{"formula": "rhombohedral Bi3Se4", "sg": "R-3m", "case": "V_Se⁰ defect, site 6c at 0 0 0.29, Se-rich", "xc": "r²SCAN+rVV10", "remark": "ends as Bi on Se's site beside a vacancy of Bi", "unrelaxed formation energy [eV]": 2.42}
{"formula": "LaBi3S6", "sg": "P21/m", "case": "neutral Bi vacancy, site 2e at 0.59 0.25 0.15, Bi-rich", "xc": "r²SCAN+rVV10", "unrelaxed formation energy [eV]": 5.02}